Computed values

Formula & Space group & System & Method & Remark & γ$_{surf}$ [J m⁻²] \\
\hline
Cu2In2Te3S & C2 & (110) surface & r2SCAN+rVV10 & may be polar & 0.62 \\
YBi$_7$Mo$_4$O$_{24}$ (11$\bar{1}$) surface & P1 & - & r2SCAN meta-GGA & - & 0.58 \\
HfSnS$_3$ (041) surface & Cmc2$_1$ & - & r2SCAN+rVV10 & - & 0.42 \\
Sr3AgHBrF3 & Imm2 & (010) surface & r2SCAN meta-GGA & - & 0.55 \\
SbTe$_5$ (102) surface & P2/m & - & r2SCAN+rVV10 & perhaps lowered by a distortion & 0.34 \\
NaLiBeF$_4$ (110) surface & Pnma & - & r2SCAN meta-GGA & - & 0.55 \\
TiTa$_4$N$_6$ (11$\bar{2}$2) surface & P6$_3$22 & - & DFT (PBEsol) & - & 2.51 \\
LiScPt (130) surface & Cmcm & - & r2SCAN+rVV10 & - & 1.32 \\
Zr$_3$SeS$_5$ (10$\bar{1}$0) surface & P31m & - & r2SCAN+rVV10 & - & 1.00 \\
Cs$_2$BeGeTe$_4$ (011) surface & Fddd & - & r2SCAN+rVV10 & - & 0.18 \\
CaMg2N2 & P-3m1 & (0001) surface & r2SCAN meta-GGA & - & 0.95 \\
LiMgBi (110) surface & Cmmm & - & r2SCAN meta-GGA & perhaps lowered by a distortion & 0.31 \\